1. KIr4O8 (I4/m): PW91 (remark: doubtful) N(E) within ~0.4 eV of EF 0.537 states/eV per atom
2. C15 HfZn2 (Fd-3m), W substituting for Hf, 1 in 8: r2SCAN+SOC N(E) within ~0.4 eV of EF 0.797 states/eV per atom
3. Bi3SbSeTe5 (Cm), (010) surface, 8.6 Å film: DFT (PBEsol) ionization energy 4.82 eV
4. Pb3C2Ge(11-20) slab (P3m1), 4.0 Å thick layer: DFT (PBE) conduction band minimum below the vacuum level 4.13 eV
5. zinc-blende boron nitride(110) slab, 9.0 Å thick layer: MACE-MPA-0 (machine-learned potential) surface energy 2.88 J/m^2
6. diamond (carbon), (110) slab, 8.8 Å film with H-terminated surfaces: hybrid DFT (HSE06) calculated smallest valence-to-conduction band gap at the same k-point 2.826 eV; vs experiment: bulk C (diamond, Fd-3m): smallest direct gap 7.3 eV
7. AlSb (aluminium antimonide), (110) slab, 10.9 Å thick layer: HSEsol conduction band minimum below the vacuum level 4.27 eV; vs experiment: electron affinity 3.6 eV (single crystal, (110) face, 300 K)
8. WMo(100) slab (Cmmm), 7.9 Å thick layer: DFT (PBEsol) surface energy 4.08 J/m^2
9. AlNbO4 (aluminum orthoniobate) (Pbcn): MACE-MPA-0 (machine-learned potential) bulk modulus K 208 GPa
10. SiGeN2O (P21), (100) surface, 9.5 Å film: HSE06@PBE calculated band gap Eg 4.58 eV
11. W2FeB2(100) slab (Immm), 11.1 Å thick layer: MACE-MPA-0 (machine-learned potential) surface energy 3.96 J/m^2
12. PbSbAsO6(11-20) slab (P312), 10.3 Å thick layer: DFT (PBEsol) calculated smallest valence-to-conduction band gap at the same k-point 2.479 eV
13. AlN, sheet: DFT (PBEsol) maximum zone-centre vibrational frequency of the computational cell 875.2 cm^-1
14. CoNi2Si6 (Immm), point defect Sb_Si (next to 2 Co and 2 Ni), 1 out of 24: r2SCAN+SOC (remark: doubtful: it includes the strain energy of another functional's geometry) energy of substitution 2.23 eV
15. TiO2 (titanium(IV) oxide) (C2), point defect F_O (site 3 of 5), 1 out of 16: DFT (PBEsol) energy of substitution 0.83 eV
16. C14 zirconium dialuminide (P6_3/mmc), point defect Al_Zr⁰, 36 atoms per supercell: SCAN N(E) within ~0.4 eV of EF 0.364 states/eV per atom